Computed values

## otherwise H-passivated (110) surface of Si, band of the wag of SiH2 bonded to Cl and Ge (one mode per cell) at the reacting site after the step SiH2Cl2(g) → SiH2Cl* + Cl* (at two bonded surface atoms (bare Ge and bare Ge)), 1.3 nm² per periodic cell
r2SCAN+rVV10 results
remark: not checked against measurements; this method's intensities are noisy on Si and Ge, and weak ones by twofold or more; the product may have lower forms
infrared intensity (per cell, field normal to the surface): 98 km/mol

## amorphous SiO2 surface with 4.1 OH groups per nm², band of the Si-O stretch of OH bonded to Si (mixed with the motion of the slab's own bonds; 4 modes per cell) at the reacting site before the step O-H* + SiMe3(NMe2) → O-SiMe2(NMe2)* + CH4, 1.5 nm² per periodic cell
PBEsol results
remark: not checked against measurements; one small patch, and a learned potential made the glass; rough, from few k-points
infrared intensity (per cell, summed over both in-plane directions): 580 km/mol